{"compound": "NaLiUBr6", "space_group": "P-31c", "method": "r²SCAN+U", "site moments (U) [μB]": 1.96}
{"compound": "Ni2Sc3Zn3", "space_group": "P-62m", "method": "r2SCAN meta-GGA", "electrons per atom (filled shells, Sc 3d)": 2.1, "band centre from the Fermi level (filled shells, Sc 3d) [eV]": -1.97, "electrons per atom (filled shells, Ni 3d)": 8.9, "band centre from the Fermi level (filled shells, Ni 3d) [eV]": -2.16, "electrons per atom (filled shells, Zn 3d)": 10, "band centre from the Fermi level (filled shells, Zn 3d) [eV]": -7.33}
{"compound": "Bi2LaY", "space_group": "R-3m", "method": "r²SCAN+rVV10", "bulk modulus [GPa]": 56}
{"compound": "CuIn2LiTe4", "space_group": "I-4", "method": "HSE06 hybrid DFT", "theoretical least direct gap [eV]": 1.58, "theoretical band gap with spin-orbit coupling [eV]": 1.31, "theoretical least direct gap with spin-orbit coupling [eV]": 1.31}
{"compound": "PtRhSn4", "space_group": "P4/mmm", "method": "r2SCAN meta-GGA", "reflectance (450 nm) [%]": 56, "reflectance (550 nm) [%]": 55, "reflectance (633 nm) [%]": 51, "reflectance (650 nm) [%]": 51}
{"compound": "Ag9Mg2Sn", "space_group": "P4/mmm", "method": "r2SCAN meta-GGA", "reflectance (450 nm) [%]": 61, "reflectance (550 nm) [%]": 74, "reflectance (633 nm) [%]": 82, "reflectance (650 nm) [%]": 84}
{"compound": "Mg2Ga2Al", "space_group": "P4/mbm", "method": "r2SCAN meta-GGA", "bulk modulus [GPa]": 61}
{"compound": "Br2Cl4Tl2V", "space_group": "Immm", "method": "r²SCAN+U+rVV10", "mean electron effective mass [m_e]": 3.20}